First-principles data

* BaScBi3 (Pbcm): r2SCAN+rVV10 electrons per atom (filled shells, Bi 6p) 3.8, band centre from the Fermi level (filled shells, Bi 6p) -2.04 eV
* La1 Ni1 Sn1 (Pnma): r2SCAN meta-GGA electrons per atom (filled shells, La 5d) 2.3, band centre from the Fermi level (filled shells, La 5d) -2.22 eV, electrons per atom (filled shells, La 4f) 0.2, band centre from the Fermi level (filled shells, La 4f) -1.46 eV, electrons per atom (filled shells, Ni 3d) 8.9, band centre from the Fermi level (filled shells, Ni 3d) -1.60 eV
* In1 Sn1 Y2 (Amm2): r2SCAN meta-GGA electrons per atom (filled shells, Sn 5s) 1.3, band centre from the Fermi level (filled shells, Sn 5s) -7.57 eV, electrons per atom (filled shells, Sn 5p) 3.0, band centre from the Fermi level (filled shells, Sn 5p) -2.31 eV
* CrNb3(PO4)6 (R3): r2SCAN+U electrons per atom (filled shells, O 2p) 5.0, band centre from the valence band top (filled shells, O 2p) -3.71 eV
* La4 Pt1 Ru2 (Cc): r2SCAN meta-GGA electrons per atom (filled shells, La 5d) 2.1, band centre from the Fermi level (filled shells, La 5d) -2.13 eV, electrons per atom (filled shells, La 4f) 0.2, band centre from the Fermi level (filled shells, La 4f) -1.72 eV, electrons per atom (filled shells, Ru 4d) 7.4, band centre from the Fermi level (filled shells, Ru 4d) -1.81 eV
* KTl2MoF6 (Fm-3m): r2SCAN+U electrons per atom (filled shells, Mo 4d) 3.9, band centre from the valence band top (filled shells, Mo 4d) -2.42 eV, electrons per atom (filled shells, F 2p) 5.7, band centre from the valence band top (filled shells, F 2p) -4.22 eV
* C2H8AsNO3 (P21): r2SCAN+rVV10 electrons per atom (filled shells, As 4p) 1.8, band centre from the valence band top (filled shells, As 4p) -3.52 eV, electrons per atom (filled shells, O 2p) 4.9, band centre from the valence band top (filled shells, O 2p) -3.19 eV, electrons per atom (filled shells, N 2p) 4.0, band centre from the valence band top (filled shells, N 2p) -7.26 eV
* CuAu2Zn (P4/mmm): r2SCAN meta-GGA electrons per atom (filled shells, Cu 3d) 9.8, band centre from the Fermi level (filled shells, Cu 3d) -2.68 eV, electrons per atom (filled shells, Au 5d) 9.8, band centre from the Fermi level (filled shells, Au 5d) -5.05 eV, electrons per atom (filled shells, Zn 3d) 10, band centre from the Fermi level (filled shells, Zn 3d) -7.84 eV
* Cl1 F2 K3 (Immm): r2SCAN+rVV10 electrons per atom (filled shells, K 3p) 6.0, band centre from the valence band top (filled shells, K 3p) -10.42 eV, electrons per atom (filled shells, Cl 3p) 5.8, band centre from the valence band top (filled shells, Cl 3p) -0.49 eV, electrons per atom (filled shells, F 2p) 5.9, band centre from the valence band top (filled shells, F 2p) -0.80 eV
* Ba1 Co2 Gd1 O5 (P4/mmm): r2SCAN+U electrons per atom (filled shells, Co 3d) 7.1, band centre from the Fermi level (filled shells, Co 3d) -3.32 eV, electrons per atom (filled shells, O 2p) 5.1, band centre from the Fermi level (filled shells, O 2p) -2.91 eV
* F6 Hg1 K2 Pb1 (P4mm): r2SCAN meta-GGA electrons per atom (filled shells, K 3p) 6.0, band centre from the valence band top (filled shells, K 3p) -12.51 eV, electrons per atom (filled shells, Pb 6s) 1.8, band centre from the valence band top (filled shells, Pb 6s) -5.12 eV, electrons per atom (filled shells, Pb 6p) 0.7, band centre from the valence band top (filled shells, Pb 6p) -3.88 eV
* Cs2 O8 P2 V1 (Pnma): r2SCAN+U electrons per atom (filled shells, Cs 5p) 6.0, band centre from the valence band top (filled shells, Cs 5p) -7.26 eV, electrons per atom (filled shells, V 3d) 3.0, band centre from the valence band top (filled shells, V 3d) -3.32 eV, electrons per atom (filled shells, P 3p) 1.1, band centre from the valence band top (filled shells, P 3p) -6.34 eV